DFT results

Hf3S2SeTe3, neutral Se vacancy in a sheet, 36-atom cell, from the pure elements / LDA (remark: doubtful: it includes the strain energy of another functional's geometry) / defect formation energy 3.32 eV